Computed values

We ran DFT (PBEsol) on Hf$_{2}$Ta$_{3}$N$_{5}$ [R$\bar{3}$m] and found that its crystallographic density D$_{x}$ is 14.92 g/cm3, its mean nearest-neighbor separation is 2.206 Å, its a is 3.131 Å, its c is 38.13 Å and its avg. NN distance at the Ta site (6 neighbors) is 2.203 Å. We ran DFT (PBEsol) on Y$_{2}$GaAlP$_{4}$ [Cm] and found that its crystallographic density D$_{x}$ is 3.288 g/cm3, its mean nearest-neighbor separation is 2.447 Å, its a is 15.56 Å, its b-axis lattice constant is 4.089 Å, its c is 7.074 Å and its ∠(a, c) of the conventional cell is 116.6 °.